Calculated properties

formula; system; theory; remark; result
Si0.5Ge0.5(100)-p(2×2) (bare surface, buckled dimers); reaction GeH4 → GeH3* + H*, surface cell area 1.22 nm²; optB88-vdW//r2SCAN+rVV10; "not checked against measurements; one random arrangement of the alloy"; reaction energy from the separated reactants to the adsorbed products -1.59 eV
reaction Mo(N(CH3)2)2* + H* → Mo(N(CH3)2)* + HN(CH3)2* on Si-terminated Mo5Si3(110); -; optB88-vdW//rev-vdW-DF2; this method puts whole depositions too far uphill; ΔE_rxn (species adsorbed separately) 0.29 eV
fragmentation Ta(CO)4(a) → Ta(CO)3(a) + CO(a) on (10-11)-oriented ε-TaN with nitrogen termination; -; rev-vdW-DF2; this method puts whole depositions too far uphill; ΔE_rxn (species adsorbed separately) -0.62 eV
clean (111) surface of iridium; reaction MoCl5 → MoCl4* + Cl*, surface cell area 1.02 nm²; r2SCAN+rVV10; not checked against measurements; reaction energy from the separated reactants to the adsorbed products -4.41 eV
*CHOH → *HCO + *H over Co(0001); -; rev-vdW-DF2; not checked against measurements; ΔE_rxn (species adsorbed separately) -0.52 eV
cyclo[CH2CH2CH2CHCH]* → cyclo[CH2CH2CHCHCH]* + H* on Mo(111); -; r2SCAN+rVV10//rev-vdW-DF2; not checked against measurements; ΔE_rxn (species adsorbed separately) -0.29 eV
amorphous Si3N4 surface with 4.3 NH2 nm⁻² and 4.3 NH nm⁻²; "reaction [C6H5S]* + MoCl5 → Cl* + [C6H5S]MoCl4 at a full inhibitor layer of benzenethiol (bound by PhSH + NH2* → C6H5S* + NH3; 3.4 per nm²), less one molecule per cell,, surface cell area 1.16 nm²"; HSE06-D3(BJ)//r2SCAN+rVV10; "not checked against measurements; its edge-sharing tetrahedra may be unusually reactive; its electronic state is in doubt; one patch of a glass that a learned potential made; the slab has a lower form"; reaction energy from the separated reactants to the adsorbed products -1.52 eV
reaction Mo(N(CH3)2)2(NH)* → Mo(N(CH3)2)(NH)* + N(CH3)2* on Mo/N-terminated β-Mo2N(001); -; rev-vdW-DF2; this method puts whole depositions too far uphill; ΔE_rxn (species adsorbed separately) 0.02 eV
reaction Sc(Me-amd)(Cp)* → Sc(Cp)* + Me-amd* on Al/Sc-terminated Al3Sc(111); Me-amd: N,N'-dimethylacetamidinate; RPBE//rev-vdW-DF2; this method puts whole depositions too far uphill; ΔE_rxn (species adsorbed separately) 0.85 eV
GaN(0001) surface with spectator H adatoms away from the reaction site; reaction CH3* + H* → CH4(g) (recombinative desorption) at two neighbouring top atoms (Sc-CH3 and Ga-H), three out of four top-layer atoms carry H, 1.05 nm² simulation cell; r2SCAN+rVV10; not checked against measurements; reaction energy including product desorption 0.88 eV
the reaction HCHO* → CH2* + O* on Si-terminated NiSi2(111); -; RPBE//rev-vdW-DF2; not checked against measurements; ΔE_rxn (species adsorbed separately) 0.09 eV
Si(001)-(2×1)-H surface with SB steps (rebonded); reaction SiHCl(g) + H* → SiH2Cl* (insertion in a surface bond) at a surface Si atom that is rebonded to a step, 4.73 nm² supercell; rev-vdW-DF2//r2SCAN+rVV10; "not checked against measurements; other bonds change too; the product isn't quite the equation's"; reaction energy relative to the separated reactants -0.82 eV